DFT results

Compound, Symmetry, Case, Functional, Remark, Result, experiment
rutile TiO₂, -, "(100) slab, slab thickness = 4.6 Å", rSCAN, -, CBM depth below vacuum 4.8 eV, "TiO2 (rutile, P42/mnm): electron affinity 4 eV (single crystal, vacuum-reduced n-type, derived using Au work function 4.9 eV, Au Schottky barrier height)"
Al₃Sn, I4/mmm, -, revPBE+SOC, doubtful: it includes the strain energy of another functional's geometry, ΔEf 0.2 eV per atom, -
Hf₃Zr₂Sn, Pmm2, "substitutional scandium on the zirconium site (site 3 of 3), 1 of 8 replaced", DFT (PBEsol), -, unit-cell parameter a 3.175 angstrom; b lattice parameter 15.16 angstrom; c 5.401 angstrom; avg. dopant–NN distance (12 neighbors) 3.129 angstrom; volume change per atom -0.022 %, -
ordered W₀.₅Mo₀.₅O₃, Pmc2₁, "sheet, 1 layer thick", DFT (LDA), doubtful, ionization energy 9.1 eV, -
Pb3SSeTe, P3m1, -, DFT (PBE), -, softest optical mode frequency at q = 0 (negative if unstable) 22.94 cm⁻¹, -
TiSiO₄, Cmmm, "(010) slab, slab thickness = 9.5 Å", DFT (PBEsol), -, CBM depth below vacuum 6.8 eV, -
NbMoS₂Se₂, P-6m2, "neutral missing niobium atom, 24-atom host supercell", PBE+D3(BJ), -, average outward displacement of the defect's nearest neighbors 0.046 angstrom; maximum host-atom displacement 0.069 angstrom, -
CsTlClI, P4mm, "(110) slab, slab thickness = 10.3 Å", HSE06@PBE, -, ionization energy 5.4 eV, -
sylvanite (AuAgTe₄), -, "neutral missing silver atom, 24-atom cell, chemical potentials of the pure elements", DFT (r2SCAN), -, formation energy 0.8 eV, -
InGaAl2O6, R3, -, SevenNet-0 (machine-learned potential), -, ΔEf -2.3 eV per atom, -
Au5Ag, C2/m, "(100) surface, 7.2 Å film", DFT (PBE), -, DOS near EF (about ±0.2 eV) 0.359 states/eV per atom, -
TiSn3S7Se, Cm, "neutral Se-on-Sn antisite (next to 6 S), 24-atom cell", DFT (r2SCAN), -, average outward displacement of the defect's nearest neighbors -0.038 angstrom; maximum host-atom displacement 0.085 angstrom, -
L12 NbCo₃, -, "(111) slab, slab thickness = 6.2 Å", DFT (PBEsol), -, E_surf 3.0 J/m², -
ordered Mg₀.₅Zn₀.₅, Pmma, -, DFT (PBE), doubtful: the cell and its end members may not have kept one structure, alloy formation energy referenced to the P63/mmc phases of magnesium and zinc -84.14 meV atom⁻¹, -
Ga₂AlPAs₂, Cm, "(010) slab, slab thickness = 5.9 Å", DFT (PBEsol), -, E_surf 0.8 J/m², -
spinel ZnGa₂O₄, Fd-3m, -, MACE-MPA-0+D3(BJ) (machine-learned potential), -, ΔEf -2.0 eV per atom, -
rock-salt LiCl, Fm-3m, "neutral hydrogen interstitial, in the lithium-rich limit, using a cell of 32 atoms", SevenNet-0 (machine-learned potential), -, formation energy 2.1 eV, -
TiSi, -, "(010) film, ~9 Å thick, outermost Si replaced by Cu", DFT (r2SCAN), -, DOS near EF (about ±0.2 eV) 0.862 states/eV per atom, -
K₃Ag₆NbP₂S₁₂, I222, -, HSE06@PBE, -, theoretical band gap Eg 2.2 eV, -
Sc₃In₂AlN₆, P2/m, -, PET-OMat-S+D3(BJ) (machine-learned potential), -, ΔEf -1.2 eV per atom, -
Ga₃PAs₂, Pmn2₁, "(100) slab, slab thickness = 7.9 Å", WC, -, theoretical Eg (direct) 1.235 eV, -
GeSi₄C, Imm2, "(010) slab, slab thickness = 3.6 Å", DFT (LDA), -, E_vac − EF 4.9 eV, -
Fe₂PtPd, I4/mmm, -, EAM (force field), -, compression modulus 195 GPa, -
ordered CdSe₀.₅Te₀.₅, R3m, "neutral missing cadmium atom (next to 1 Se and 3 Te), 28-atom host supercell", vdW-DF, "doubtful: the moment doesn't fit the electron count, so bands are partly filled on this k-mesh", net μ_spin per cell 0.745 μB; max. atomic spin moment ms 0.170 μB, -